Computed values

Crystal; Space group; Functional; Hole effective mass mh* in the (001) plane [m_0]; c-axis hole effective mass [m_0]
KTl2YBr6; R3, no. 146; r2SCAN+rVV10; 4.5; 11